Computed values

transition-state theory on HSE06-D3(BJ)//r2SCAN+rVV10 run on bare noncrystalline HfO2, reaction [C6H6N]* + Ru(tmm)(CO)3 → [C6H6N]Ru(tmm)(CO)2* + CO (Ru(tmm)(CO)3 = tricarbonyl(trimethylenemethane)ruthenium) at a full inhibitor layer of aniline (bound by aniline → C6H6N* + H*; 1.7 per nm²), lateral cell area 1.19 nm², under 10 Pa of gas (remark: not checked against measurements; an unconfirmed saddle; one patch of a glass that a learned potential made; with estimated vibrations) finished: log10 of the net rate per site in s⁻¹, ignoring competing reactions (150 °C) = -18.0, log10 of the net rate per site in s⁻¹, ignoring competing reactions (250 °C) = -14.7, log10 of the net rate per site in s⁻¹, ignoring competing reactions (350 °C) = -12.5
HSE06-D3(BJ)//r2SCAN+rVV10 run on amorphous SiO2 film surface with an areal OH density of 4.1/nm², reaction O-H* + MoO2Cl2 → O-MoO2Cl* + HCl at a full inhibitor layer of octylphosphonic acid (bound by OctPO3H2 + OH* → PC8H18O3* + H2O; 4.1 per nm²), less one molecule per cell,, slab cell with a surface area of 1.45 nm² (remark: not checked against measurements; one patch of a glass that a learned potential made; the reference layer relaxed to a lower form; the slab has a lower form) finished: reaction energy (from the separated reactants to the adsorbed products) = -0.42 eV
rev-vdW-DF2//r2SCAN+rVV10 run on TiN(100) (clean surface), reaction [C6H5N]H* + Y(MeCp)3 → [C6H5N]Y(MeCp)2* + MeCpH (Y(MeCp)3 = tris(methylcyclopentadienyl)yttrium) at a full inhibitor layer of aniline (bound by aniline → C6H6N* + ½ H2; 4.5 per nm²), less one molecule per cell,, slab cell with a surface area of 1.78 nm² (remark: not checked against measurements; from a constrained structure, not a true saddle) finished: transition-state energy (relative to the separated reactants) = 3.20 eV, activation barrier (from the adsorbed state) = 3.86 eV
transition-state theory on r2SCAN+rVV10 run on clean (0001) surface of ruthenium, bis(cyclopentadienyl)dimethylhafnium adsorbed on a full inhibitor layer of acetylacetone (enol) (bound by Hacac → C5H7O2* + ½ H2; 2.5 per nm²), less one molecule per cell,, slab cell with a surface area of 1.57 nm² (remark: not checked against measurements; with estimated vibrations) finished: Arrhenius activation energy of molecular desorption (250 °C) = 1.35 eV, log10 of the prefactor of molecular desorption in s⁻¹ (250 °C) = 20.3, log10 of the rate constant of molecular desorption in s⁻¹ (150 °C) = 4.2, log10 of the rate constant of molecular desorption in s⁻¹ (250 °C) = 7.3, log10 of the rate constant of molecular desorption in s⁻¹ (350 °C) = 9.4
r2SCAN+rVV10 run on clean (110) surface of tungsten, reaction Hf(NMe2)4 → C8H23HfN4* + H* (by C-H scission; Hf(NMe2)4 = tetrakis(dimethylamido)hafnium) at a full inhibitor layer of phenylphosphonic acid (bound by PhPO3H2 → PC6H6O3* + ½ H2; 2.0 per nm²), less one molecule per cell,, slab cell with a surface area of 1.48 nm² finished: Bader charge of the reacting W atom at the transition state = 0.26 e, Bader charge of the reacting C atom at the transition state = 0.09 e, Bader charge of the reacting H atom at the transition state = -0.19 e